As measured, AgCl (Fm-3m) has an electron affinity of 3 eV. Calculations on the (001) surface plane of rock-salt AgCl (No. 225) (5.4 Å thick film) with LDA yield an E_vac − E_CBM of 4.84 eV.
With PBE, we obtain for the (11-20) surface of Zn4SSe2Te (P3m1) (10.2 Å film) an E_vac − E_CBM of 3.79 eV.
With PBEsol+D3(BJ), we obtain for the (100) surface plane of BiSbSe3 (No. 62) (17.4 Å thick film) an E_vac − E_CBM of 4.30 eV.
With PBE+D3, we obtain for the (110) surface plane of 3C-SiC (H-passivated thin film, t = 6.2 Å) an E_vac − E_CBM of 2.71 eV.
Calculations on the (010) surface plane of ordered Hf0.5Zr0.5O2 (No. 11) (7.1 Å thick film) with PBEsol yield an E_vac − E_CBM of 2.30 eV.
Calculations on a nanosheet of ordered GeS0.5Se0.5 (No. 26) (2L) with PBE0@PBE (remark: doubtful) yield an E_vac − E_CBM of 3.10 eV.
With r2SCAN+D3(BJ), we obtain for a nanosheet of HfZr2TiSe8 (No. 10) (2L) an E_vac − E_CBM of 5.38 eV.
Calculations on the (010) surface plane of ordered Ge0.5Si0.5O2 (No. 65) (12.4 Å thick film) with PBE yield an E_vac − E_CBM of 5.55 eV.
Calculations on the (010) surface plane of In2GaSb3 (No. 44) (6.8 Å thick film) with HSE06 yield an E_vac − E_CBM of 4.23 eV.
Calculations on the (11-20) surface plane of NaNbO3 (No. 161) (11.0 Å thick film) with PBEsol yield an E_vac − E_CBM of 3.96 eV.
With PBEsol, we obtain for the (11-20) surface plane of ordered Mg0.5Zn0.5O (No. 166) (6.0 Å thick film) an E_vac − E_CBM of 3.85 eV.
Calculations on the (010) surface of Ga2AlAsSb2 (Imm2) (8.5 Å film) with HSE06 yield an E_vac − E_CBM of 3.78 eV.
With PBE, we obtain for a nanosheet of ordered AlSe0.5S0.5 (remark: doubtful) an E_vac − E_CBM of 4.19 eV.
Calculations on the (11-20) surface plane of In4GaP3As2 (No. 160) (8.3 Å thick film) with PBE+D3 yield an E_vac − E_CBM of 3.91 eV.
Calculations on a nanosheet of MgSn5O6 (No. 25) (2L) with HSE06@PBE (remark: doubtful) yield an E_vac − E_CBM of 2.72 eV.
Calculations on the (110) surface plane of chalcopyrite AgGaS2 (6.1 Å thick film) with HSE06+D3(BJ)-ATM yield an E_vac − E_CBM of 3.74 eV.